Q: What does r2SCAN+D4 give for monoclinic Zn3Cd4BeTe8 (space group #6) (remark: doubtful: it includes the strain energy of another functional's geometry)?
A: The formation energy is -0.49 eV/atom.

Q: What does SevenNet-l3i5 (machine-learned potential) give for tetragonal Ni3Pd3FeMn (space group #115)?
A: The formation energy is -0.10 eV/atom.